Computed values

With harmonic transition-state theory on r2SCAN+rVV10//rev-vdW-DF2, we obtain for OCHNCHC(O)O(a) → OCHNCHCO(a) + O(a) on the Cu(111) facet (remark: the same calculation in rev-vdW-DF2 missed its lab check on barriers) a log10(k_1/s⁻¹), forward step, T = 200 °C of 2.4, a log10(k_1/s⁻¹), forward step, T = 300 °C of 4.4, a log10(k_1/s⁻¹), forward step, T = 400 °C of 5.7 and a log10(k_rev/s⁻¹) at 300 °C, per site at unit coverages of 9.9.

With harmonic transition-state theory on RPBE//rev-vdW-DF2, we obtain for scission of Ni(CH2CHCH2)2* into Ni(CH2CHCH2)(CH2CCH2)* and H* on the (100) face of the δ phase of Ni2Si terminated by Ni (axes b < a < c) a log10(k_1/s⁻¹), forward step, T = 200 °C of 4.2, a log10(k_1/s⁻¹), forward step, T = 300 °C of 5.8, a log10(k_1/s⁻¹), forward step, T = 400 °C of 6.9, a log10(k_rev/s⁻¹) at 300 °C, per site at unit coverages of 5.8 and a log10 of the reaction probability per incident gas molecule at 300 °C of -2.2.

Calculations on the reaction Rh(acac)(CO)2* → Rh(CH3C(O)CHC(CH2)O)(CO)2* + H* on Rh(111) precovered with 23.5 B per nm² (1.57 nm² cell, acac: acetylacetonate) with harmonic transition-state theory on r2SCAN+rVV10//rev-vdW-DF2 (remark: the same calculation in rev-vdW-DF2 missed its lab check on clean surfaces' barriers; the surface itself rearranges; the layer has a lower arrangement that the search missed; the barrier may be too high, as the path starts above the reactants' lowest state; the search may have missed a lower arrangement of the layer; the slab's lower magnetic state isn't used; may be too fast, as any rise to the separated fragments isn't counted) yield a log10(k_1/s⁻¹), forward step, T = 200 °C of -12.6, a log10(k_1/s⁻¹), forward step, T = 300 °C of -8.4 and a log10(k_1/s⁻¹), forward step, T = 400 °C of -5.4.

Calculations on HI* → H* + I* on Si-terminated TaSi2(10-12) with harmonic transition-state theory on optB88-vdW//rev-vdW-DF2 (remark: the same calculation in rev-vdW-DF2 missed its lab check on barriers) yield a log10(k_1/s⁻¹), forward step, T = 200 °C of 11.8, a log10(k_1/s⁻¹), forward step, T = 300 °C of 11.8, a log10(k_1/s⁻¹), forward step, T = 400 °C of 11.9 and a log10 of the reaction probability per incident gas molecule at 300 °C of -0.2.